DFT results

Formula  Space group  Method  Result
Hf<sub>3</sub>AlC  Cmcm  DFT (r2SCAN)  elongation of the equilibrium shape 1.06; flatness of the equilibrium shape 1.11; share of the equilibrium shape on its main form of face 34 %; mean surface energy of the equilibrium shape 2.17 J/m²; formation energy of a 5 nm particle -0.381 eV per atom; sphericity of the equilibrium shape 0.93
Cu2BeGeSe4  I-42m  r2SCAN+rVV10  elongation of the equilibrium shape 1.04; flatness of the equilibrium shape 1; share of the equilibrium shape on its main form of face 26 %; mean surface energy of the equilibrium shape 0.61 J/m²; formation energy of a 5 nm particle -0.327 eV per atom; sphericity of the equilibrium shape 0.97
TiAl2Si  I4/mmm  DFT (r2SCAN)  elongation of the equilibrium shape 1.07; flatness of the equilibrium shape 1; mean surface energy of the equilibrium shape 1.348 J/m²; formation energy of a 5 nm particle -0.245 eV per atom; sphericity of the equilibrium shape 0.92
GeSe<sub>2</sub>  Fdd2  r2SCAN+rVV10  elongation of the equilibrium shape 1.35
B2 TiRu  Pm-3m  DFT (r2SCAN)  elongation of the equilibrium shape 1; flatness of the equilibrium shape 1; share of the equilibrium shape on its main form of face 46 %; mean surface energy of the equilibrium shape 2.92 J/m²; formation energy of a 5 nm particle -0.515 eV per atom; sphericity of the equilibrium shape 0.97
Zr<sub>3</sub>CuO  Cmcm  DFT (r2SCAN)  elongation of the equilibrium shape 1.04; flatness of the equilibrium shape 1.1; share of the equilibrium shape on its main form of face 23 %; mean surface energy of the equilibrium shape 1.774 J/m²; formation energy of a 5 nm particle -1.045 eV per atom; sphericity of the equilibrium shape 0.95
pseudobrookite Ga<sub>2</sub>TiO<sub>5</sub>  -  DFT (r2SCAN)  elongation of the equilibrium shape 1.17; flatness of the equilibrium shape 1.11; share of the equilibrium shape on its main form of face 56 %; mean surface energy of the equilibrium shape 0.957 J/m²; formation energy of a 5 nm particle -2.418 eV per atom; sphericity of the equilibrium shape 0.87
Li<sub>4</sub>Ba<sub>3</sub>Si<sub>8</sub>  C2/m  r2SCAN+rVV10  elongation of the equilibrium shape 1.02; flatness of the equilibrium shape 1.254; share of the equilibrium shape on its main form of face 32 %; mean surface energy of the equilibrium shape 0.77 J/m²; formation energy of a 5 nm particle -0.262 eV per atom; sphericity of the equilibrium shape 0.91
Sc<sub>3</sub>MgCu<sub>4</sub>  R-3m  DFT (r2SCAN)  elongation of the equilibrium shape 1; flatness of the equilibrium shape 1.014; share of the equilibrium shape on its main form of face 39 %; mean surface energy of the equilibrium shape 1.39 J/m²; formation energy of a 5 nm particle -0.048 eV per atom; sphericity of the equilibrium shape 0.94
Pt3Se4  R-3m  r2SCAN+D4  elongation of the equilibrium shape 1; flatness of the equilibrium shape 3.51; share of the equilibrium shape on its main form of face 58 %; mean surface energy of the equilibrium shape 0.54 J/m²; formation energy of a 5 nm particle -0.278 eV per atom; sphericity of the equilibrium shape 0.72
Hf<sub>6</sub>PtSn<sub>2</sub>  P-62m  DFT (r2SCAN)  elongation of the equilibrium shape 1; flatness of the equilibrium shape 1.05; share of the equilibrium shape on its main form of face 44 %; mean surface energy of the equilibrium shape 1.82 J/m²; formation energy of a 5 nm particle -0.262 eV per atom; sphericity of the equilibrium shape 0.96
Zr<sub>2</sub>Cu<sub>2</sub>In  P4<sub>2</sub>/mnm  DFT (r2SCAN)  elongation of the equilibrium shape 1; flatness of the equilibrium shape 1.005; share of the equilibrium shape on its main form of face 34 %; mean surface energy of the equilibrium shape 1.80 J/m²; formation energy of a 5 nm particle -0.097 eV per atom; sphericity of the equilibrium shape 0.97
BaAc<sub>5</sub>Te<sub>8</sub>  I-4  r2SCAN+rVV10  elongation of the equilibrium shape 1; flatness of the equilibrium shape 1; mean surface energy of the equilibrium shape 0.66 J/m²; formation energy of a 5 nm particle -1.762 eV per atom; sphericity of the equilibrium shape 0.97; share of the equilibrium shape on {001} 4.9 %
LaCuGe2  Cmcm  r2SCAN+rVV10  elongation of the equilibrium shape 1.16; flatness of the equilibrium shape 1.051; mean surface energy of the equilibrium shape 1.19 J/m²; formation energy of a 5 nm particle -0.511 eV per atom; sphericity of the equilibrium shape 0.94
Mn5Rh6Ga  Cmmm  DFT (r2SCAN)  elongation of the equilibrium shape 1.01; flatness of the equilibrium shape 1; mean surface energy of the equilibrium shape 2.016 J/m²; formation energy of a 5 nm particle -0.286 eV per atom; sphericity of the equilibrium shape 0.94
NaHf2N3  P-3m1  DFT (r2SCAN)  elongation of the equilibrium shape 1; flatness of the equilibrium shape 1.465; share of the equilibrium shape on its main form of face 63 %; mean surface energy of the equilibrium shape 1.33 J/m²; formation energy of a 5 nm particle -1.515 eV per atom; sphericity of the equilibrium shape 0.84